r2SCAN on HSE06 geometries run on zinc-blende SiGe (F-43m), B on Si's site next to a vacancy of Si, an ordered alloy, charge -1, spin 1, about Cs symmetry, nucleus: B with 4 Ge at 2.08 to 2.19 Å, part of the defect, 5.89 Å from the atom with the most spin (remark: in a test radical the isotropic part was over 25% off the all-electron value) finished: a_iso(¹¹B) = 1.01 MHz, axial part b of the boron-11 hyperfine tensor (where A∥ = a + 2b) = 0.38 MHz
r2SCAN-D4/SMD//B3LYP-D4 run on the aqueous cleavage of the Si-C bond of SiF3-CH3 (a cluster model of a low-k organosilicate) by water, 1 further explicit water, in pure water, associative path (remark: this method missed its lab check; a lower path may exist) finished: effective activation Gibbs energy at 25 °C (maximum rise above the lowest preceding minimum, reactants included) = 165.4 kJ/mol, log10(k_Eyring/s⁻¹) per bond at 25 °C in pure water = -16.2
RPBE//r2SCAN+rVV10 run on fivefold site of GaF3(01-12), reaction Ga* + TMEDA(g) → Ga(TMEDA)* (TMEDA = tetramethylethylenediamine) at a top Ga atom (originally bonded to 5 F), 2.01 nm² cell (remark: not checked against measurements) finished: reaction energy for uptake of the ligand = -0.45 eV
transition-state theory on r2SCAN+rVV10 run on a-SiO2 (4.1 OH/nm²), reaction [C7H17NO2Si]H* + Ru(EtCp)2 → [C7H17NO2Si]Ru(EtCp)* + EtCpH (Ru(EtCp)2 = bis(ethylcyclopentadienyl)ruthenium) at a full inhibitor layer of (3-aminopropyl)triethoxysilane (bound by APTES + H* → SiC7H18NO2* + C2H6O; 1.4 per nm²), 1.45 nm² cell, gas at 10 Pa (remark: not checked against measurements; an unconfirmed saddle; one patch of a glass that a learned potential made; the slab has a lower form; with estimated vibrations) finished: log₁₀ of the Arrhenius prefactor for the surface reaction starting from the adsorbed state, in s⁻¹, at 250 °C = 11.1, log10(k/s⁻¹) from the adsorbed state at 250 °C = -13.8
HSE06 on r2SCAN+rVV10 geometries run on B3 (zinc blende) Al0.83Sc0.17N with compensating vacancy fractions of 4.17% on the cation site and 4.17% on the N site, stress-free, one quasi-random Al38Sc8N46 cell (remark: not checked against measurements) finished: relative energy (wurtzite phase = 0) = 75.0 meV per formula unit
r2SCAN meta-GGA run on amorphous oxide of Ga and Zn in the atomic ratio 1:1, O atom (bonded to 2 Ga and 1 Zn; 2.61 Å from the defect) at interstitial H (charge -1; as H on metal; nearest metals Zn at 1.6 Å, Ga at 2.6 Å, Zn at 2.6 Å, Zn at 3.0 Å and Ga at 3.1 Å) (remark: not checked against measurements; a learned potential made the glass; usually not the lowest form at this charge; without the cell's charged background, about 0.2 eV higher per unit of positive charge; with the core hole its sign may differ) finished: O 1s XPS binding energy shift (initial-state approximation) referenced to the mean of all O sites in the defect-free film = -0.26 eV, initial-state ΔBE(O 1s) vs. the same atom without the defect = -0.09 eV
HSE06-D3(BJ)//r2SCAN+rVV10 run on bare amorphous HfO2, etch step *HfBr3 + HBr(g) → *HfBr3-Br + H (on 1 O) (HBr splitting its H-Br bond; once the site has reacted with 3 HBr), 1.19 nm² cell (remark: not checked against measurements; a higher saddle may lie on the way; a lower path may exist; a surface atom is also pulled from its site; one patch of a glass that a learned potential made; the saddle covers only a later part of the step; the saddle may be that of another motion) finished: reaction barrier with respect to the path's starting point = 0.01 eV, transition state energy with respect to the separated reactants = -0.72 eV, overall activation energy, taken as the largest climb from any state to a later one = 0.01 eV
DFT (PBEsol) run on HfN (Fm-3m), random substitution of hafnium by silicon, 2.9 per 100 lattice sites, or 6% of the Hf sites finished: root-mean-square displacement of atoms from their ideal lattice positions = 0.10 Å, largest principal strain against the perfect crystal at equal volume (in any cell, uncertain by up to 2 points) = 0.2 %
r2SCAN+rVV10 run on amorphous Si3N4 with 4.3 NH2 and 4.3 NH per nm², reaction [C4H10O3Si]H* + RuO4 → [C4H10O3Si]ORuO2(OH)* at a full inhibitor layer of butyltrihydroxysilane (bound by Si(nBu)(OH)3 + NH2* → SiC4H11O3* + NH3; 3.4 per nm²), 1.16 nm² cell (remark: not checked against measurements; its edge-sharing tetrahedra may be unusually reactive; one patch of a glass that a learned potential made; the slab has a lower form) finished: ETS relative to the separated reactants = 0.43 eV, ETS − EIS, with the adsorbed state as initial state (IS) = 0.88 eV, ΔEr for forming the adsorbed products from the non-interacting reactants = -1.30 eV
r2SCAN meta-GGA run on amorphous InGaZnO4, O atom (bonded to 1 In, 1 Ga and 1 Zn at 1.95 to 2.03 Å), defect-free, quenched sample 2 (remark: such values missed their lab check; a learned potential made the glass; the sign means little, as η is near 1) finished: NQCC C_Q for ¹⁷O = -4.81 MHz, η (EFG) = 0.95
HSE06+rVV10 on r2SCAN+rVV10 geometries run on one sodium atom on free-standing graphene with a six-atom hole (one ring) whose 6 rim atoms are replaced by oxygen (remark: the same calculation in r2SCAN+rVV10 missed its lab check) finished: maximum binding energy over all sites, relative to the free atom (positive = bound) = 1.69 eV, energy change from an adatom on the pristine sheet to the most stable site = -0.90 eV
rev-vdW-DF2//r2SCAN+rVV10 run on clean Cu(111), tetrakis(dimethylamido)hafnium adsorbed on a full inhibitor layer of CF3COOH (bound by CF3COOH → C2O2F3* + ½ H2; 6.1 per nm²), less one molecule per cell,, 1.48 nm² cell (remark: not checked against measurements) finished: non-dissociative adsorption energy (negative if bound) = -0.80 eV